DFT results

TlBrF2 (space group C2/m) by r²SCAN+rVV10 → hole effective mass at 11° from [101] 1.0 m0, hole effective mass at 16° from [10−1] 1.8 m0, hole effective mass along the b axis 17 m0
TcPm6O12 (space group R-3) by DFT (r2SCAN) → mh (∥ ab) 36 m0, hole effective mass along [001] 3.8 m0
LiAlTeSe (space group Cc) by r²SCAN+rVV10 → hole mass 3° off the c-axis 0.57 m0, hole effective mass along the b axis 1.8 m0, mh* (3° from a*) 4.9 m0
C14H11F2N3S (space group P-1) by r²SCAN+rVV10 → mh* (5° from b) 21 m0, mh* (8° from a*) 30 m0
AgAs15 (space group P-1) by r²SCAN+rVV10 → hole effective mass at 17° from [1−10] 0.17 m0, hole effective mass at 3° from [110] 0.96 m0, hole effective mass mh* at 9° from the (001) normal 1.9 m0
GeSi (space group P2_1) by DFT (r2SCAN) → effective mass of holes in the [10−1] direction 0.23 m0, hole effective mass along the b axis 0.28 m0, effective mass of holes in the [101] direction 0.35 m0
Na2BiAsO7C (space group P2_1/m) by DFT (r2SCAN) → hole effective mass along the b axis 0.63 m0, hole effective mass mh* at 4° from [100] 5.8 m0, hole effective mass mh* at 4° from the (001) normal 26 m0
Ba2Ag5CmS6 (space group C2/m) by DFT (r2SCAN) → hole effective mass along the b axis 0.63 m0, hole effective mass at 19° from [10−1] 1.5 m0, hole effective mass at 7° from [101] 2.6 m0
Co3Ca2O8 (space group P-1) by r²SCAN+U → hole effective mass at 4° from [011] 2.1 m0, effective mass of holes in the [01−1] direction 4.4 m0, mh* (2° from a*) 11 m0
Tl2B4O7 (space group P-1) by DFT (r2SCAN) → hole effective mass mh* at 20° from [100] 2.0 m0, hole effective mass mh* at 16° from the (001) normal 2.5 m0, mh* (12° from b) 8.5 m0
Au2SbS2 (space group C2/m) by r²SCAN+rVV10 → hole effective mass at 15° from [10−1] 0.52 m0, hole effective mass along the b axis 0.91 m0, hole effective mass at 2° from [101] 1.9 m0
HfCuNaS3 (space group P2_1/m) by DFT (r2SCAN) → hole effective mass along the b axis 0.44 m0, hole effective mass at 2° from [101] 2.6 m0, hole effective mass at 7° from [10−1] 50 m0